{"formula": "tetragonal Al2SbAs", "sg": "P-4m2", "xc": "PET-OMat-S (machine-learned potential)", "mixing energy relative to AlSb and AlAs in the F-43m structure [meV atom⁻¹]": 29.85}
{"formula": "cubic Al4SbAs3", "sg": "P-43m", "xc": "revPBE", "remark": "doubtful: it includes the strain energy of another functional's geometry", "mixing energy relative to AlSb and AlAs in the F-43m structure [meV atom⁻¹]": 28.21}
{"formula": "cubic Al4Sb3As", "sg": "P-43m", "xc": "B3PW91", "remark": "doubtful: it includes the strain energy of another functional's geometry", "mixing energy relative to AlSb and AlAs in the F-43m structure [meV atom⁻¹]": 27.57}